Calculated properties

Task: estimate the GGA-PBEsol result for the (11-20) face of Cd2SeTe (R3m, #160) (film thickness 4.5 Å).
Answer: electron affinity 3.63 eV

Task: estimate the r2SCAN meta-GGA result for the (010) face of SiSn (Cm, #8) (H-capped slab of thickness 8.4 Å).
Answer: electron affinity 3.51 eV

Task: estimate the GGA-PBE result for the (11-20) face of CdPb3Te4 (R-3m, #166) (film thickness 9.0 Å).
Answer: electron affinity 3.59 eV

Q: What does revPBE give for the (10-11) face of ilmenite-type CdO3Ti (film thickness 4.3 Å)?
A: The electron affinity is 2.94 eV.

Task: estimate the r2SCAN meta-GGA result for the (100) face of HgMg4Te5 (I-4, #82) (film thickness 10.2 Å).
Answer: electron affinity 3.81 eV

Q: What does DFT-LDA give for the (100) face of α-cristobalite-like CO2 (film thickness 6.1 Å)?
A: The electron affinity is 4.41 eV.

Task: estimate the r2SCAN+D3(BJ) result for a nanosheet of Sb4Se3Te3 (remark: doubtful).
Answer: electron affinity 4.35 eV

Q: What does HSE06@PBE give for the (001) surface of diamond cubic Si (Fd-3m) (16.3 Å film, hydrogen-capped)?
A: The electron affinity is 3.67 eV.